Calculated properties

When the band of the Al-O stretch of OH bonded to Al (2 modes per cell) at the reacting site after the step O-H* + HfCl4 → O-HfCl3* + HCl on AlN(10-10), with one OH on each top Al and one H on each top N (0.9 nm² cell) is calculated with PBEsol (remark: not checked against measurements; the product may have lower forms), the infrared intensity (per cell, field normal to the surface) is 13 km/mol.

When Si(OEt)4 adsorbed on fluorinated β-Ga2O3(010), with 2.9 terminal F and 8.7 bridging F per nm² (associative (non-dissociative) adsorption at 0.73 nm⁻²) is calculated with r²SCAN+rVV10 (remark: the surface is metastable, as it has a lower form), the shortest bond from adsorbate O to surface Ga is 1.96 Å, the shortest bond from adsorbate Si to surface F is 1.85 Å, the largest change in Si-O bond length on adsorption is 0.124 Å, the largest change in C-O bond length on adsorption is 0.054 Å and the largest change in C-C bond length on adsorption is -0.011 Å.

We ran CCSD(T)//ωB97X-D3(BJ) on the gas-phase dissociative electron attachment e⁻ + ZnMePh → ZnPh + CH3⁻ (remark: not checked against measurements) and found that its thermochemical threshold energy at 0 K is 3.17 eV.

We ran harmonic transition-state theory on rev-vdW-DF2 on the decomposition of surface-bound NH₃ to surface-bound NH₂ and H on Ir(211) with 14.6 coadsorbed F atoms per nm² (cell cross-section 1.09 nm^2) (remark: this method missed its lab check on clean surfaces' barriers; the layer rearranges into a lower form than its reference; the layer rearranges into a higher form than its reference, and a lower one may exist; the layer has a lower arrangement that the search missed; the barrier may be too high, as the path starts above the reactants' lowest state; the surface itself rearranges) and found that its log10 of the backward rate constant in s⁻¹ (300 °C, per site at unit coverages) is 1.1.

When an O atom (of a hydroxyl; neighbours In at 2.23 Å (which has 5 O), In at 2.24 Å (6 O), In at 2.27 Å (6 O); H at 0.987 Å; 0.99 Å from the defect) at two interstitial H from a split H2 (charge 0; as one H on metal and a hydroxyl; the metals nearest to either H are In at 1.8 Å, In at 2.6 Å, In at 2.6 Å, In at 2.6 Å and In at 2.7 Å) in amorphous indium gallium zinc oxide with an atomic ratio of In:Ga:Zn = 4:1:1 is calculated with LAK on r²SCAN geometries (remark: such values missed their lab check; a learned potential made the glass), the quadrupole coupling C_Q of ¹⁷O is -4.92 MHz and the field-gradient asymmetry η is 0.53.

When the reaction MoO2Br2(g) + 3 SiCl4(g) + 8 H2(g) → MoSi2(s) + SiBr2(g) + 12 HCl(g) + 2 H2O(g) is calculated with RPBE//rev-vdW-DF2 (remark: this method missed its lab check, putting depositions too far uphill), the electronic reaction energy is 7.59 eV, the reaction free energy with each gas at 1 bar (200 °C) is 5.32 eV, the reaction free energy with each gas at 1 bar (300 °C) is 4.78 eV and the reaction free energy with each gas at 1 bar (400 °C) is 4.24 eV.

We ran RPBE-D3(0) on r²SCAN+rVV10 geometries on one Br atom on free-standing graphene with a divacancy whose 4 rim atoms are replaced by N and O in turn (at the transition state for permeation) (remark: bonds of the sheet break open) and found that its net spin moment is 0.77 μB.

When gaseous La(tBu)Cl2 (name: (tert-butyl)dichlorolanthanum) is calculated with binary-encounter-Bethe (BEB) theory on G0W0 levels//ωB97X-D3(BJ) (remark: not checked against measurements), the total electron-impact ionization cross section at 50 eV is 24.2 Å², the total electron-impact ionization cross section at 70 eV is 25.1 Å², the total electron-impact ionization cross section at 100 eV is 23.9 Å², the total electron-impact ionization cross section at 200 eV is 18.4 Å², the total electron-impact ionization cross section at 500 eV is 10.5 Å² and the total electron-impact ionization cross section at 1000 eV is 6.30 Å².

We ran r²SCAN on an O atom (bonded to 1 In and 2 Ga; 3.45 Å from the defect) at interstitial H (charge +1; as a hydroxyl; nearest metals In at 2.5 Å, Ga at 2.7 Å, In at 2.7 Å, In at 2.8 Å and Ga at 2.9 Å) in non-crystalline In-Ga oxide of metal composition In:Ga = 1:1 (remark: not checked against measurements; a learned potential made the glass; without the cell's charged background, about 0.2 eV higher per unit of positive charge; with the core hole its sign may differ) and found that its initial-state O 1s binding-energy shift (relative to its element's mean in the defect-free film) is -0.02 eV and its initial-state O 1s binding-energy shift (relative to the same atom without the defect) is 0.01 eV.

When Rh_W in W [Im-3m] is calculated with RPBE on r²SCAN geometries (remark: not checked against measurements), the solution energy (against bulk Rh) is 0.87 eV.

We ran r²SCAN ΔSCF on r²SCAN+rVV10 geometries on a C atom (bonded to H and 2 O) of intact adsorbed HCOOH on aminated m-HfO₂(001) with 3.8 bridging NH₂/nm² and 3.8 bridging OH/nm² (coverage = 0.95/nm2) (remark: not checked against measurements; the surface is metastable, as it has a lower form; at best metastable, as a reacted form is lower) and found that its initial-state part of the C 1s shift (relative to C bonded to H and 2 O in gaseous HCOOH) is 0.54 eV.

We ran r²SCAN+rVV10 on the reaction Zr(OCH3)2* + 2 F* → ZrF2(OCH3)2(g) at the added Zr atom (originally bonded to 6 F) on β-ZrF₄(100) decorated with a single ZrF₄ unit (1.54 nm^2 surface supercell) (remark: not checked against measurements) and found that its desorption energy of the etch product is 2.71 eV.

We ran r²SCAN+rVV10 on the Bi cluster of 3 atoms on β-Si₃N₄(10-10) carrying 4.5 NH₂/nm² and 4.5 NH/nm² (lowest total energy among the structures sampled, no cluster-surface reaction) (remark: this method missed its lab check) and found that its binding energy per atom against isolated adatoms (positive if bound) is 1.52 eV and its binding energy per atom against free atoms (positive if bound) is 1.84 eV.

When the aqueous cleavage of the Si-N bond of Si(NH2)F2-N(SiH3)2 (a cluster model of silicon nitride) by H3PO4 with H3O⁺ (3 further explicit waters, etchant at 1 mol/L, its parts already together, associative path) is calculated with ωB97M-V/C-PCM//B3LYP-D4 (remark: this method missed its lab check), the Gibbs energy of the fourth intermediate relative to the separated reactants (adduct, 25 °C) is -46.5 kJ/mol, the Gibbs energy of the fifth transition state relative to the separated reactants (Si-N breaks, 25 °C) is -12.0 kJ/mol and the Gibbs energy of the product complex relative to the separated reactants (25 °C) is -56.4 kJ/mol.

We ran RPBE//r²SCAN+rVV10 on Si(111)-(2×2) with adatoms and rest atoms and 5.9 HF nm⁻² adsorbed on the initially clean surface (1.53 nm^2 surface supercell) (remark: a rebuilt layer, which a real surface needn't reach; r2SCAN+rVV10 missed its lab check on level shifts) and found that its shift of the vacuum level from the unmodified surface (against the potential deep in the slab) is 0.63 eV.

We ran r²SCAN ΔSCF on r²SCAN+rVV10 geometries on a surface Co atom (bonded to 9 Co, and to Br of the adsorbate; 0.1 Å above the adsorbate-free surface's top heavy atom; one of 6 alike) beside reacted Br2 (split into 2 × Br (on Co)) on adsorbate-free Co(0001) (coverage = 1.19/nm2) (remark: other products may be lower; about the mean of a spin-split line) and found that its core-level Co 2p3/2 binding-energy shift (relative to the substrate's own line) is -0.15 eV, its initial-state part of the Co 2p3/2 shift (relative to the substrate's own line) is -0.19 eV and its final-state (screening) part of the Co 2p3/2 shift (relative to the substrate's own line) is 0.04 eV.

We ran rev-vdW-DF2//r²SCAN+rVV10 on 4H-SiC(000-1)–H (one H per topmost C) after I substitution at 9.2 sites per nm² (0.98 nm^2 surface supercell) (remark: on the hexagonally stacked one of this polytype's two terraces; r2SCAN+rVV10 missed its lab check on level shifts; this coverage is unstable against its neighbours, or a lower structure was missed) and found that its shift of the vacuum level from the unmodified surface (against the potential deep in the slab) is 1.11 eV.

When Al on Zn's site next to Li on Zn's site in zinc-blende ZnSe [F-43m] (charge 0, Cs symmetry, local vibrational mode: the 3rd highest of 6, shared by the defect's Al and Li) is calculated with r²SCAN, the harmonic wavenumber is 376 cm-1 and the harmonic wavenumber (64-site cell, one k-point) is 383 cm-1.

When an extra F atom in amorphous Cu50Ta50 (in one cell, at the highest saddle of the easiest endless path, with nearby atoms Ta 2.12, Ta 2.17, Cu 2.27, Cu 2.32, Ta 2.34, Ta 2.66, Ta 2.72 Å away) is calculated with r²SCAN (remark: a learned potential made the glass), the imaginary vibrational frequency of F in the fixed host (lowest of three modes) is 133 cm⁻¹, the vibrational frequency of F in the fixed host (middle of three modes) is 273 cm⁻¹ and the vibrational frequency of F in the fixed host (highest of three modes) is 380 cm⁻¹.

We ran r²SCAN+rVV10 on monoclinic (P21/c) ZrO2 with Ca on 6.25% of the cation sites and Ta on 12.5% of the cation sites (stress-free, one quasi-random Zr26Ta4Ca2O64 cell) and found that its mean static permittivity (at fixed strain) is 20.3, its lowest principal static permittivity (at fixed strain) is 16.4, its middle principal static permittivity (at fixed strain) is 21.4 and its highest principal static permittivity (at fixed strain) is 23.2.

We ran B3LYP-D4/C-PCM on Ga(OH)₂(H₂O)-OZn(OH)(H₂O)₂(aq) (bond at the dash intact, prior to any attack) and found that its Ga-O distance (bond to the leaving group) is 1.907 Å.

When the reaction Hf(NH2)I4* → Hf(NH2)I3* + I* on Hf/N-terminated HfN(100) is calculated with rev-vdW-DF2 (remark: this method puts whole depositions too far uphill), the reaction energy (each species adsorbed separately) is -0.90 eV.

We ran transition-state theory on RPBE//r²SCAN+rVV10 on the reaction O-TiBr3* + H2O → O-TiBr2(OH)* + HBr (co-reactant's ligand exchange; following O-H* + TiBr4 → O-TiBr3* + HBr; the grafted Ti is bonded to one O of the surface) on (101)-oriented alpha-cristobalite SiO₂ with a silanol number of 4.9 OH/nm2 (all single silanols) (slab area 1.63 nm² per cell) (remark: r2SCAN+rVV10 missed its lab check on barriers) and found that its log10 of the rate of crossing the barrier in s⁻¹ (from the gas at 1 Torr, per free site, 100 °C) is -5.1, its log10 of the rate of crossing the barrier in s⁻¹ (from the gas at 1 Torr, per free site, 200 °C) is -3.9, its log10 of the rate of crossing the barrier in s⁻¹ (from the gas at 1 Torr, per free site, 300 °C) is -3.2, its log10 of the rate of crossing the barrier in s⁻¹ (from the gas at 1 Torr, per free site, 400 °C) is -2.6, its log10 of the rate constant of crossing the barrier in s⁻¹ (from the adsorbed state, 100 °C) is 3.5 and its log10 of the rate constant of crossing the barrier in s⁻¹ (from the adsorbed state, 200 °C) is 5.3.

We ran a mean-field microkinetic model on r²SCAN+rVV10//rev-vdW-DF2 (worse than guessing on published processes) on thermal ALD of ScSi on Sc/Si-terminated ScSi(010) (axes c < a < b) from Sc(MeCp)3, then SiH2I2 (doses: 10 Pa for 2 s then 100 Pa for 10 s, with 5 s purges) (remark: this model missed its lab check; the model has no silicide that is richer in Si; growth from the precursor alone may be false; the precursor already loosens a ligand as it lands; the model has no sink for the precursor's carbon, so any that stays limits growth; some by-products' volatility is assumed; no growth of ScSi; that may be false, as this functional puts deposition too far uphill) and found that its net Sc growth per cycle (100 °C) is 0.00 atoms/nm².